With the relaxation of a second structure type (r2SCAN), we obtain for MgCuAs [P4/nmm, no. 129] a calculated Kohn–Sham gap change on transformation to the half-Heusler phase of -0.11 eV and a relative change in volume on going to the half-Heusler phase of 2.9 %. Calculations on LiMgAs [P4/nmm, no. 129] with the relaxation of a second structure type (r2SCAN+rVV10) yield a calculated Kohn–Sham gap change on transformation to the half-Heusler phase of -0.03 eV and a relative change in volume on going to the half-Heusler phase of -3.8 %. Calculations on CsCdAs [P4/nmm, no. 129] with the relaxation of a second structure type (r2SCAN+rVV10) yield a calculated Kohn–Sham gap change on transformation to the half-Heusler phase of -0.46 eV and a relative change in volume on going to the half-Heusler phase of 12.8 %.